[r²SCAN ΔSCF on r²SCAN+rVV10 geometries] amorphous Al2O3 surface with F at an areal density of 7.2 atoms/nm², C atom (bonded to O and Co; C-O 1.15 Å, C-Co 1.73 Å) of intact adsorbed CoCp(CO)2, surface concentration Γ = 0.90 nm⁻² (remark: its lab check passed, but had no case like this; one small patch, and a learned potential made the glass; the surface is metastable, as it has a lower form; a bond of the surface opens): core-level C 1s binding energy (from the vacuum level of the adsorbate-free surface, calibrated to one measured line) = 293.50 eV
[ωB97M-V//ωB97X-D3(BJ)] the gas-phase ion-pair formation e⁻ + Si2H5(NiPr2) → SiH3SiH2N(CH(CH3)2)CHCH3⁺ + CH3⁻ + e⁻, parent molecule: (diisopropylamino)disilane (remark: not checked against measurements): thermochemical threshold energy at 0 K = 8.40 eV
[HSE06 (relaxed in HSE06)] interstitial H in amorphous In-Ga-Zn-O with an In:Ga:Zn atomic ratio of 4:1:1, number of atoms: 174, sample index: 7 (remark: a learned potential made the glass; the activation energy is too high, to judge by measurements; corrected for the glass's own relaxation): long-range migration barrier from the deepest site (charge +1) = 1.15 eV
[ωB97M-V//ωB97X-D3(BJ)] CHClBr⁻(g) → CHCl(g) + Br⁻(g) (remark: not checked against measurements; a ground state's spin is unsure): dissociation energy at 0 K = 1.16 eV
[ωB97M-V//ωB97X-D3(BJ)] gaseous MoCp2(OH), name: bis(cyclopentadienyl)(hydroxo)molybdenum: Mo 4d share of the orbital emptied by vertical ionization = 66 %, C 2p share of the orbital emptied by vertical ionization = 18 %, O 2p share of the orbital emptied by vertical ionization = 14 %, root-mean-square radius of the orbital emptied by vertical ionization = 1.6 Å
[ωB97X-D3(BJ)] gaseous NiCp(allyl)⁻, doublet, anion of: (allyl)(cyclopentadienyl)nickel: shortest Ni-C distance (center to ligand) = 1.965 Å, longest Ni-C distance (center to ligand) = 2.517 Å, Cp-Ni-allyl angle = 169 degrees
[r2SCAN] the (221)[1-10] symmetric tilt grain boundary in C11b MoSi2: shortest Mo-Mo distance = 2.96 Å, shortest Mo-Si distance = 2.39 Å, shortest Si-Si distance = 2.36 Å
[PBE0-D3(BJ)/SMD//B3LYP-D4] cleavage of the Ga–O bond by HF in water for the Ga(OH)F(H2O)-OGa(OH)2(H2O) cluster model of Ga2O3, 1 M etchant, 3 more waters treated explicitly, bond from the metal to the incoming group forms first (remark: this method missed its lab check; the metal has fewer neighbors than in many solids, so may react far more easily than its film; the metal may hold too few waters; ωB97M-V's barriers on metals are below measured ones; forms with a further bridge, which can be much lower, were left out): Gibbs energy barrier at 25 °C (largest rise from the reactants or any minimum reached first) = 33.3 kJ/mol, log10 of the Eyring rate per bond in s⁻¹ (25 °C, 1 mol/L of etchant) = 7.0
[LDA] (Mg, Zr)-codoped wurtzite AlN (25% and 25% of cation sites, respectively) with the dopants ordered into continuous columns parallel to c, no external stress, supercell composition Al24Mg12Zr12N48: longitudinal sound speed along c at open circuit = 7.88 km/s
[scalar-relativistic r²SCAN] an isolated pair of neutral Na and In atoms, lowest electronic state found, classical scattering by the repulsive part of the potential, Na striking In at rest, by laboratory energy (remark: not checked against measurements): nuclear stopping cross section (at 120 eV) = 120 eV Å², nuclear stopping cross section (at 360 eV) = 215 eV Å², nuclear stopping cross section (at 1200 eV) = 349 eV Å², nuclear stopping cross section (at 3601 eV) = 496 eV Å²
[r²SCAN with semicore states] am-InGaZnO4, O atom (bonded to 2 Ga and 1 Zn at 1.82 to 2.06 Å), melt-quench model no. 4, without defects (remark: such values missed their lab check; a learned potential made the glass): quadrupole coupling C_Q of ¹⁷O = 4.91 MHz
[PBEsol] adsorbate-free Ru(0001), band of the in-plane vibration of H bonded to three Ru (the higher in wavenumber of 2 such; one mode per cell) at the reacting site before the step NMe2* + H* → HNMe2 (earlier: HNMe2 dissociates at a bond to H), 1.0 nm² supercell (remark: such values missed their lab check in r2SCAN+rVV10): harmonic wavenumber = 884 cm-1
[LC-ωPBE-D3(BJ)/SMD//B3LYP-D4 with no outer waters] aqueous half-reaction [Sn(HPO4)(OH)4(H2O)]²⁻ + 2 H⁺ + 2 e⁻ ⇌ [Sn(HPO4)(OH)2]²⁻ + 3 H2O, ligand, in any protonation state: phosphate (remark: the same calculation in ωB97M-V/SMD missed its lab check; the method's mean absolute error on like measurements is 0.44 V): standard reduction potential vs SHE = 0.10 V
[r²SCAN+rVV10] WN/o-HfO2/WN stack in short circuit ((111)-oriented Pca2_1 film, N-terminated (0001) electrodes), 6 cation planes thick, NiAs-type WN strained to fit the film, abrupt single-domain model, polarization counted from cubic fluorite, at the interface that the polarization points away from (remark: not checked against measurements; the electrode is strained by up to 5.0%; an electrode reconstructed): areal density of contacts from the film's O to the electrode's W = 4.5 per nm², shortest length of contacts from the film's O to the electrode's W = 2.00 Å, mean length of contacts from the film's O to the electrode's W = 2.02 Å, areal density of contacts from the film's Hf to the electrode's W = 6.7 per nm², shortest length of contacts from the film's Hf to the electrode's W = 3.08 Å, mean length of contacts from the film's Hf to the electrode's W = 3.58 Å
[harmonic transition-state theory on r²SCAN+rVV10//rev-vdW-DF2] the reaction WOCl4* + Zn* → WOCl3* + ZnCl* on W(110) (remark: the same calculation in rev-vdW-DF2 missed its lab check on barriers; only an estimate, as no saddle converged): log10 of the forward rate constant in s⁻¹ (200 °C, per site at unit coverages) = 11.9, log10 of the forward rate constant in s⁻¹ (300 °C, per site at unit coverages) = 12.0, log10 of the forward rate constant in s⁻¹ (400 °C, per site at unit coverages) = 12.2, log10 of the backward rate constant in s⁻¹ (300 °C, per site at unit coverages) = 5.6
[r²SCAN+rVV10] substrate-free ZrO2 film 6 cation layers thick, cut parallel to the (001) plane of the antipolar Pbca crystal, orientation given for a 10.1 × 5.3 × 5.1 Å bulk cell, each surface carrying 5 adsorbed H2O per 53 Å² (remark: not checked against measurements): surface stress along the cell's 5.26 Å edge (positive if tensile) = -1.49 N/m, surface stress perpendicular to the cell's 5.26 Å edge (positive if tensile) = -0.69 N/m, magnitude of the shear surface stress along the cell's 5.26 Å edge = 0.37 N/m